r2SCAN+rVV10 gives LuHI (#166) a ρ of 7.78 g/cc, a ΔE vs. competing phases of -6 meV/atom, an E_coh of 3.88 eV per atom and a DOS at EF of 0.09 per eV per atom.

PBEsol predicts that NaTaO₃ (#161) has a total magnetic moment per atom of 0.00 μB/atom.

r2SCAN+rVV10 gives Rb₃PdP (#63) a total magnetic moment per atom of 0.09 μB/atom.

r2SCAN predicts that YTiNbO₆ (#8) has a highest Γ-point phonon frequency without LO–TO splitting of 816 cm-1, a Raman shift of the strongest line from 120 to 400 cm⁻¹ of 156 cm-1, a Raman scattering efficiency of the strongest peak in the 120–400 cm⁻¹ range of 330.9 10⁻⁹ per cm and steradian, a total Raman scattering efficiency in the 120–400 cm⁻¹ range (excluding LO modes) of 983.0 10⁻⁹ per cm and steradian and an integrated intensity of the strongest Raman peak between 120 and 400 cm⁻¹ relative to the whole spectrum of 18 %.

r2SCAN predicts that Li₂SnGeO₄ (#8) has a formation enthalpy of -1.86 eV per atom.

r2SCAN, for the best-conducting or the mean polarisation gives In₂TaMoS₄ (#187) a lowest plasmon energy ħω_p (highest-conductivity or averaged polarization) of 1.90 eV.

r2SCAN predicts that Lu₅Re₂C₇ (#65) has a ρ of 11.89 g/cc, a ΔE vs. competing phases of -39 meV/atom, an E_coh of 6.98 eV per atom and a DOS at EF of 0.19 per eV per atom.

r2SCAN gives (NF4)(HF2) (I-4m2) a ρ of 2.08 g/cc, a ΔE vs. competing phases of 29 meV/atom and an E_coh of 2.17 eV per atom.

Boltzmann equation in r2SCAN gives Sr2HoSbO6 (P21/c) a wave-like tunneling fraction of the lattice thermal conductivity at room temperature from the Boltzmann transport equation with r2SCAN of 11 %, a Tr(κL)/3 (r2SCAN, T = 300 K) of 3.53 W/(m·K), a κL,max/κL,min at room temperature (r2SCAN, BTE) of 1.10, a lattice contribution to the thermal conductivity along the least conducting axis at room temperature, calculated by solving the BTE with the r²SCAN functional of 3.39 W/(m·K) and a mean fractional phonon linewidth ⟨Γ/ω⟩ at room temperature from r²SCAN of 2.5 %.

an independent-particle absorption spectrum (r2SCAN+D4, shifted to HSE06's gap) predicts that SbSCl (Pm) (remark: by direct transitions alone, 0.21 eV above the indirect gap) has an absorption onset (α = 1 μm⁻¹) of 2.87 eV.

r2SCAN gives CaRh₂Ge₂ (#139) a volume per atom of 17.9 Å³ per atom.

r2SCAN predicts that ordered InI₀.₅Br₀.₅ (#51) has an average in-plane hole effective mass (r2SCAN) of 0.21 m0.

r2SCAN with spin-orbit coupling predicts that (H₃O)Ge₂HBr₂ (#160) has an overall uniaxial spin fraction at the conduction band minimum in r²SCAN of 50 % and a valence-band-edge valley splitting calculated with r²SCAN of 0.000 meV.

r2SCAN+rVV10 gives Pb4CdTe5 (I4) a calculated energy gap of 0.28 eV.

r2SCAN+rVV10 gives AgIO4 (I41/a) a ρ of 5.99 g/cc, a ΔE vs. competing phases of 142 meV/atom and an E_coh of 2.85 eV per atom. When it is measured, the density is 5.57 g/cm³.

r2SCAN predicts that LiBe₄ (#164) has a max. atomic moment of 0.05 Bohr magnetons, a magnetic polarization J of 0.03 T and a magnitude of the spin polarisation P at the Fermi energy of 45 %.

r2SCAN+rVV10 predicts that K₂PdCl₄ (#123) has a m*_DOS,e of 1.54 m0, a m*e along the lightest axis of 0.74 m0, an effective electron mass mn* in the direction of largest mass of 8.15 m0, an interband spacing to the next-higher band at the electron band edge of 4.93 eV, a hole density-of-states effective mass of 6.12 m0 and a minimum eigenvalue of the hole effective-mass tensor of 1.07 m0.

r2SCAN predicts that ZrPdSb (#62) has a Fermi velocity (RMS average) of 3.42 10⁵ m/s and an ωp,max/ωp,min of 1.44.

Boltzmann equation in PET-OMat (on a structure that the potential relaxed and DFT didn't) predicts that YbHfB₂O₆ (#148) (temperature: 300) has a Λ50 at room temperature (phonon BTE, MLIP) of 31.9 nm.

r2SCAN predicts that Cs₂SnF₄ (#63) has a total magnetic moment per atom of 0.00 μB/atom.

r2SCAN+rVV10 gives HfS₂ (#141) a static relative permittivity of 41.2. As measured, HfS2 (CdI2 type, P-3m1) has a static permittivity of 20.5 (in the basal plane, 298 K, from oscillator fit to reflectance, infrared reflectance).

r2SCAN+rVV10 predicts that MnGe₃Se₄ (#160) has a volume per atom of 21.7 Å³ per atom.

DD-RSH-CAM with spin-orbit coupling predicts that Cs₂TeS₂ (#36) has a calculated energy gap of 2.78 eV.

HSE06 predicts that LiMgAsO₄ (#62) has a volume per atom of 10.8 Å³ per atom.

r2SCAN gives ZnIn₂Se₄ (#82) a mh* along the heaviest direction of 0.78 m0, a separation ΔE between the top valence band and the next lower band at the hole band edge of 0.00 eV, a closest approach in energy of the next band to the lowest conduction band in the vicinity of the CBM of 1.29 eV and a closest approach in energy of the top valence band to the next lower band around the VBM of 0.00 eV.

r2SCAN gives Hf₂NiRh₄Pt (#123) a ρ of 14.33 g/cc, a ΔE vs. competing phases of 3 meV/atom, an E_coh of 6.42 eV per atom and a DOS at EF of 0.64 per eV per atom.

HSE06 gives RbBaInAs₂ (#12) a calculated Eg^dir of 1.78 eV, a ρ of 4.69 g/cc and a ΔE vs. competing phases of 27 meV/atom.

r2SCAN gives CuBe₂InTe₄ (#121) a ρ of 5.56 g/cc, a ΔE vs. competing phases of 36 meV/atom and an E_coh of 3.25 eV per atom.

HSE06 predicts that Ba2PdPtH6 (I4/mmm) has a formation enthalpy of -0.62 eV per atom.

r2SCAN gives Ti₂CuAl₅ (#123) a formation enthalpy of -0.45 eV per atom.

r2SCAN+rVV10 with independent particles and HSE06's gap gives SeBr₂Cl₂ (#121) an ion-clamped dielectric constant within the independent-particle approximation (IPA) of 5.51, a V-number of 8.2, a variation of the optical absorption onset with polarisation of 0.00 eV and an α at λ = 589 nm of 0.00 per μm.

r2SCAN predicts that RaAuH₂ (#140) has a ρ of 9.27 g/cc, a ΔE vs. competing phases of 63 meV/atom, an E_coh of 2.81 eV per atom and a DOS at EF of 0.30 per eV per atom.